Simulation summary

VMoGe₄ (Cmme, #67), (2+2) SL by PET-MAD-S 1.6 (machine-learned potential) → bulk modulus B 148 GPa
Cr₂FeGa (Immm, #71) by PBEsol → average volume per atom 11.3 Å3/atom
Sr₃Ca₃Sn₂O (P-3m1, #164), (2+2) SL by MACE-MPA-0 (machine-learned potential) → average volume per atom 29.2 Å3/atom
NdPt₂Ge₂ (I4/mmm, #139) by PBEsol+SOC → mean density of states in a window of roughly ±0.4 eV centred on EF 1.842 states/eV per atom, maximum spin magnetic moment on a single atom 3.051 Bohr magnetons, maximum on-site orbital magnetic moment (absolute value) 2.349 Bohr magnetons
ZrTiSe₂S₂ (Pm, #6), (1+1) SL by r²SCAN+D3(BJ) → E_form -1.56 eV per atom
ordered Mg₀.₅Cd₀.₅Te (P-3m1, #164), (3+3) SL by r²SCAN → mean density of states in a window of roughly ±0.4 eV centred on EF 0.121 states/eV per atom
Sc2SeSF2 (P21/m), 2 + 2 superlattice by HSE06 → E_form -2.84 eV per atom
InB₂ (P6/mmm, #191) by PET-OMAD-S (machine-learned potential) (remark: doubtful: it relaxed to a cell whose proportions differ from the given one's by over 8%) → average volume per atom 12.2 Å3/atom
VPd₂ (Immm, #71) by vdW-DF-cx → mean density of states in a window of roughly ±0.4 eV centred on EF 0.827 states/eV per atom
ordered Mo₃Mg₀.₅Cd₀.₅ (Pm-3, #200), (1+1) SL by PBEsol → bulk modulus B 214 GPa
Ba₄CuAuAs₂ (P4/mmm, #123), (1+1) SL by r²SCAN → reciprocal of the direction-averaged inverse hole effective mass 0.210 m_e
HfZrAg₂Sn₄ (P4mm, #99) by optB88-vdW → mean density of states in a window of roughly ±0.4 eV centred on EF 0.436 states/eV per atom
TiO2-II (Pbcn) by PBEsol (remark: doubtful: two programs disagree under PBEsol) → reflectivity at 589 nm 26.13 %, Im(ñ) at 193 nm 1.272
SrNiPdGaSi (P4/nmm, #129), (1+1) SL by SevenNet-0 (machine-learned potential) → elastic stiffness c44 23.21 GPa, largest normal-mode wavenumber at the simulation cell's Brillouin-zone center 283.5 cm⁻¹, Poisson's ratio (Voigt–Reuss–Hill average) 0.400, polycrystalline longitudinal sound velocity 4.218 km s⁻¹, transverse sound velocity vt of the polycrystalline aggregate 1.725 km s⁻¹, Debye temperature from elastic constants 220.4 K
Ti₆AlSn (P-3m1, #164), (2+2) SL by r²SCAN+SOC → mean density of states in a window of roughly ±0.4 eV centred on EF 0.970 states/eV per atom
Co₃Cu (Imm2, #44) by PBEsol+DMFT → largest persistent d-electron local moment in the paramagnet 0.806 Bohr magnetons, largest equal-time local magnetic moment of any d shell 1.602 Bohr magnetons, quasiparticle mass enhancement 1/Z 2.248